When B in-diffusion at the Al-terminated (110) surface of γ-TiAl (indices of the four-atom cell, 1.5 B atoms/nm², from its most stable site on the surface to that up to 2.15 Å deep) is calculated with BEEF-vdW + harmonic transition-state theory on rescaled rev-vdW-DF2 geometries and vibrations (remark: not checked against measurements), the log₁₀(k/s⁻¹) at 200 °C is 1.2, the log₁₀(k/s⁻¹) at 300 °C is 3.3 and the log₁₀(k/s⁻¹) at 400 °C is 4.7. We ran HSE06 on r²SCAN geometries on a Zn atom (bonded to 5 O; 3.77 Å from the defect) at interstitial H (charge -1; as H on metal; nearest metals Zn at 1.6 Å, Zn at 1.9 Å, Ga at 2.5 Å, Zn at 2.6 Å and Ga at 3.0 Å) in amorphous In-Ga-Zn oxide (In:Ga:Zn = 1:1:2) (remark: such values missed their lab check; a learned potential made the glass; usually not the lowest form at this charge; the sign means little, as η is near 1) and found that its C_Q(⁶⁷Zn) is -12.7 MHz.